r²SCAN+rVV10 gives platinum dioxide in R-3m, No. 166 a mean Bader basin volume (Pt) of 14.1 Å³ and a mean Bader basin volume (O) of 13.1 Å³.
r2SCAN gives YPd$_6$P$_4$ in P-6m2, No. 187 a mean Bader basin volume (Y) of 14.5 Å³, a mean Bader basin volume (Pd) of 15.7 Å³ and a mean Bader basin volume (P) of 15.4 Å³.
r²SCAN+U predicts that Ca$_2$NiFeO$_6$ in C2/m, No. 12 has a mean Bader basin volume (Ca) of 11.1 Å³, a mean Bader basin volume (Ni) of 7.0 Å³, a mean Bader basin volume (Fe) of 6.4 Å³ and a mean Bader basin volume (O) of 11.4 Å³.
r2SCAN predicts that Sc$_3$Co in Pnma, No. 62 has a mean Bader basin volume (Sc) of 16.4 Å³ and a mean Bader basin volume (Co) of 32.1 Å³.
r2SCAN gives In4Ga4Sn in I4/mmm a mean Bader basin volume (In) of 23.8 Å³, a mean Bader basin volume (Ga) of 20.8 Å³ and a mean Bader basin volume (Sn) of 27.1 Å³.
r²SCAN+rVV10 gives UTeCl$_9$ in P-1, No. 2 a mean Bader basin volume (U) of 17.3 Å³, a mean Bader basin volume (Te) of 18.8 Å³ and a mean Bader basin volume (Cl) of 31.5 Å³.
r2SCAN gives Nb$_4$Ir$_5$Ga in Pmmm, No. 47 a mean Bader basin volume (Nb) of 12.5 Å³, a mean Bader basin volume (Ir) of 18.8 Å³ and a mean Bader basin volume (Ga) of 11.6 Å³.
r²SCAN+U+rVV10 gives CsCuFe$_2$I$_8$ in C2/m, No. 12 a mean Bader basin volume (Cs) of 41.2 Å³, a mean Bader basin volume (Cu) of 13.9 Å³, a mean Bader basin volume (Fe) of 14.4 Å³ and a mean Bader basin volume (I) of 47.5 Å³.
r²SCAN+rVV10 predicts that YIn$_2$AlS$_6$ in C2/c, No. 15 has a mean Bader basin volume (Y) of 15.1 Å³, a mean Bader basin volume (In) of 17.3 Å³, a mean Bader basin volume (Al) of 5.6 Å³ and a mean Bader basin volume (S) of 31.4 Å³.
r2SCAN predicts that Ti5Pd5Pt2 in C2/m has a mean Bader basin volume (Ti) of 10.8 Å³, a mean Bader basin volume (Pd) of 18.1 Å³ and a mean Bader basin volume (Pt) of 20.0 Å³.
r2SCAN predicts that IrCu$_5$Al$_6$ in Immm, No. 71 has a mean Bader basin volume (Ir) of 29.0 Å³, a mean Bader basin volume (Cu) of 17.2 Å³ and a mean Bader basin volume (Al) of 6.8 Å³.
r²SCAN+rVV10 predicts that Ge$_3$Cl$_5$F in Cm, No. 8 has a mean Bader basin volume (Ge) of 19.9 Å³, a mean Bader basin volume (Cl) of 30.9 Å³ and a mean Bader basin volume (F) of 16.3 Å³.
r²SCAN+rVV10 predicts that Tl$_9$YTe$_6$ in I4/m, No. 87 has a mean Bader basin volume (Tl) of 29.2 Å³, a mean Bader basin volume (Y) of 16.8 Å³ and a mean Bader basin volume (Te) of 39.7 Å³.
r²SCAN+rVV10 gives NiTiTe$_2$ in Pmna, No. 53 a mean Bader basin volume (Ni) of 13.1 Å³, a mean Bader basin volume (Ti) of 10.7 Å³ and a mean Bader basin volume (Te) of 33.5 Å³.
r2SCAN gives Y$_2$NbRh$_3$ in R-3m, No. 166 a mean Bader basin volume (Y) of 15.0 Å³, a mean Bader basin volume (Nb) of 16.2 Å³ and a mean Bader basin volume (Rh) of 21.9 Å³.
r2SCAN gives K2Mo3As4O20 in C2/c a mean Bader basin volume (K) of 20.3 Å³, a mean Bader basin volume (Mo) of 9.2 Å³, a mean Bader basin volume (As) of 7.7 Å³ and a mean Bader basin volume (O) of 16.3 Å³.